DFT results

rMS-RPBEl run on Ag2HgGeS3Se (Cm), (010) surface, film thickness 11.9 Å finished: ionisation energy = 5.9 eV
r2SCAN+D3(BJ) run on LiH2N (C2/c), 2D sheet, 1-layer finished: ionisation energy = 4.6 eV
DFT-PBEsol run on CmCl3 (P6_3/m), (10-10) surface, film thickness 6.4 Å finished: ionisation energy = 7.4 eV
DFT-HSE06 run on MgCu2GeSe4 (I-42m), (100) surface, film thickness 8.6 Å finished: ionisation energy = 6.0 eV
HSEsol run on LiLuTe2 (P-3m1), (11-20) surface, film thickness 6.3 Å finished: ionisation energy = 5.6 eV
mBEEF run on PtSSe, sheet (remark: doubtful) finished: ionisation energy = 6.8 eV
DFT-HSE06 run on PbSnSSe (Pm), 2D sheet, 2L (remark: doubtful) finished: ionisation energy = 5.3 eV
N12-SX run on CaYIr (F-43m), (110) surface, film thickness 16.6 Å finished: ionisation energy = 2.8 eV